{"compound": "CH3 adsorbed on Ir(100)", "system": "supercell area of 1.19 nm²", "method": "optB88-vdW//rev-vdW-DF2", "mean adsorption energy per adsorbate at 0.8 per nm² (negative values mean binding) [eV]": -2.33, "mean adsorption energy per adsorbate at 3.4 per nm² (negative values mean binding) [eV]": -2.36, "mean adsorption energy per adsorbate at 5.0 per nm² (negative values mean binding) [eV]": -2.37, "mean adsorption energy per adsorbate at 6.7 per nm² (negative values mean binding) [eV]": -2.38, "mean adsorption energy per adsorbate at 8.4 per nm² (negative values mean binding) [eV]": -2.24, "mean adsorption energy per adsorbate at 10.1 per nm² (negative values mean binding) [eV]": -2.07}
{"compound": "molecularly adsorbed 1,3-cyclohexadiene on Rh (100)", "system": "1.82 nm² cell, chd: 1,3-cyclohexadiene", "method": "rev-vdW-DF2", "remark": "not checked against measurements; at best metastable in rev-vdW-DF2", "mean adsorption energy per adsorbate at 1.1 per nm² (negative values mean binding) [eV]": -2.67}
{"compound": "NO-covered Al/Cu-terminated θ-CuAl2(101) surface", "system": "supercell area of 1.41 nm²", "method": "rev-vdW-DF2", "remark": "not checked against measurements; the surface itself rearranges", "mean adsorption energy per adsorbate at 4.3 per nm² (negative values mean binding) [eV]": -2.93, "mean adsorption energy per adsorbate at 5.7 per nm² (negative values mean binding) [eV]": -2.83}